First-principles data

compound  space group  case  method  remark  result
gas-phase electron-impact dissociative ionization e + SnCl3(OCH2CF3) → SnCl3⁺ + OCH2CF3 + 2e  -  -  ωB97M-V//ωB97X-D3(BJ)  not checked against measurements  thermodynamic threshold (T = 0 K) 11.81 eV
Cu  Fm-3m  unsupported (111) film with a thickness of 0.62 nm, made, 3-atomic-layer slab, ordered F adsorption on the top side at a coverage of 9 × 10¹⁴ atoms/cm², conduction along [10-1] at 300 K  RPBE on rescaled r2SCAN geometries  not checked against measurements  ballistic conductance per unit width for a Fermi level shift of -0.2 eV 5.93 G₀/nm; ballistic conductance per unit width for a Fermi level shift of -0.1 eV 6.03 G₀/nm; ballistic conductance per unit width for a Fermi level shift of +0.1 eV 6.02 G₀/nm; ballistic conductance per unit width for a Fermi level shift of +0.2 eV 6.22 G₀/nm
Si–N bond cleavage in Si(NH2)2(OH)-NHSiH3 (a silicon nitride cluster model) by HF2⁻ with NH4⁺ in aqueous solution  -  associative route in 1 M pre-associated etchant with 3 extra explicit solvent waters  ωB97M-V/SMD//B3LYP-D4  this method missed its lab check  Gibbs free energy of the third intermediate (adduct) relative to the separated reactants at 25 °C -47.6 kJ/mol; ΔG(TS4) vs. separated reactants (H transfer, 25 °C) -21.2 kJ/mol; G(INT4, adduct) − G(separated reactants) at 25 °C -22.7 kJ/mol; G_rel (TS5, H transfer, 25 °C, zero at separated reactants) -14.2 kJ/mol; relative free energy ΔG of the adduct IM5 at 25 °C (separated reactants taken as zero) -16.7 kJ/mol; ΔG‡ of the Si-N bond-breaking transition state TS6 with respect to the separated reactants at 25 °C -6.5 kJ/mol
a free-standing (-111) film of 2 cation layers cut from monoclinic (P21/c) HfO2  -  in-plane lattice relaxed, with areas as cut, bare  one-shot HSE06 on r2SCAN+rVV10 orbitals and geometries  this method missed its lab check; the k-mesh can miss a band edge  ionization energy from the bulk VBM averaged over both surfaces 7.97 eV
amorphous InGaZnO4 of low density (4.75 g/cm³)  -  O atom (bonded to 2 In and 1 Ga; 2.50 Å from the defect) at an O vacancy (charge 0; the missing O was bonded to 2 In and 1 Ga; nearest metals Ga at 1.6 Å, In at 1.8 Å, In at 2.4 Å, Ga at 3.4 Å and In at 3.6 Å)  LAK on r2SCAN geometries  such values missed their lab check; a learned potential made the glass  ¹⁷O C_Q 5.22 MHz
CH3CCCCH3 adsorbate on RuAl(100), Al-terminated  -  -  rev-vdW-DF2  -  net QTAIM charge on the adsorbate -1.59 e; work function change upon adsorption at one adsorbate per 1.07 nm² 0.18 eV; largest harmonic frequency of the adsorbed species 2977 cm-1
(110) surface of silicon with every outermost atom terminated by a single hydrogen atom  -  etch step (*Si)(*SiH)2Si(OH) + H2O(g) + H2O(g) → (*Si)(*SiH)Si(OH)2 + *SiH2 + H2O(g) (H2O breaking the Si-Si chain bond, with a second H2O as the proton's relay), computational cell spanning 1.25 nm² in the surface plane  rev-vdW-DF2//r2SCAN+rVV10  not checked against measurements  ΔE_ads of the co-adsorbed reactant pair (negative if favorable) -0.80 eV; reaction energy from separated reactants to separated products 0.21 eV; E(adsorbed products) − E(separated reactants) 0.01 eV; energy required to desorb the volatile reaction product 0.19 eV
the reaction Si2H6* → 2 SiH3* on Si-terminated C54-TiSi2(111)  -  -  harmonic transition-state theory on optB88-vdW//rev-vdW-DF2  the same calculation in rev-vdW-DF2 missed its lab check on barriers; no saddle, as the path falls straight to the products  lg(k_fwd/s⁻¹) at 200 °C 7.0; lg(k_fwd/s⁻¹) at 300 °C 7.7; lg(k_fwd/s⁻¹) at 400 °C 8.2; log10(k_rev/s⁻¹) at 300 °C, per site at unit coverages 6.1; log10 of the reactive sticking coefficient at 300 °C -3.9
α-quartz SiO2  P3221  Tc_Si center, lowest-energy structure taken separately for each charge  DFT-HSE06  the supercell may bias an open shell's anisotropy; not checked against measurements  change in formation energy per unit tensile biaxial strain in the (001) plane for charge state +1 with the Fermi level at the valence band maximum -6 meV/%; lowest slope of formation energy vs. tensile strain among defect orientations, uniaxial stress along [100], charge +1, Fermi level at the valence band maximum -10 meV/%; upper limit over orientations of the formation energy vs. tensile strain slope, uniaxial stress along [100], charge +1, Fermi energy at the valence band edge 11 meV/%
β-LiAg  Pm-3m  structure optimized with r2SCAN  DFT-PBEsol  -  ρλ at constant λ 9.71 ×10⁻¹⁶ Ω m²
zinc-blende AlAs  F-43m  interstitial Si, charge +2  DFT-r2SCAN  -  Si self-force constant (same in all directions) 4.7 eV/Å²
HfZrO4  Pc  vacancy of O, on the O site with 2 Hf + 2 Zr neighbours at a mean 2.19 Å, net spin 1 μB at charge -1 and 0 μB at charge -2  HISS + one-dimensional multiphonon theory with HSE06 coupling  such values missed their lab check badly, and real capture can be far faster  direct non-radiative multiphonon capture cross-section for electrons at 300 K, defect initially in charge state -1 8.1e-17 cm²